lanthanum yttrium scandium oxide (La₈YSc₇O₂₄) (#2)
functional: HSE06
total magnetic moment per atom: 0.0 Bohr magnetons per atom

NaAgGa₂Al₈S₁₆ (#119)
functional: HSE06
total magnetic moment per atom: 0.0 Bohr magnetons per atom

ordered Sc₂Te₂.₅S₀.₅ (#12)
functional: r²SCAN+rVV10
total magnetic moment per atom: 0.0 Bohr magnetons per atom

Mn-Cu-Ga compound MnCuGa (#194)
functional: r2SCAN
total magnetic moment per atom: 0.0 Bohr magnetons per atom

Ca₅Sb₂Te₂ (#12)
functional: r²SCAN+rVV10
total magnetic moment per atom: 0.0 Bohr magnetons per atom

Y3Mg (P63/mmc)
functional: r2SCAN
total magnetic moment per atom: 0.0 Bohr magnetons per atom

monticellite (CaMgSiO₄)
functional: r²SCAN0
total magnetic moment per atom: 0.0 Bohr magnetons per atom

lithium strontium calcium oxide (LiSr₂₄Ca₇O₃₂) (#160)
functional: r2SCAN
total magnetic moment per atom: 0.0 Bohr magnetons per atom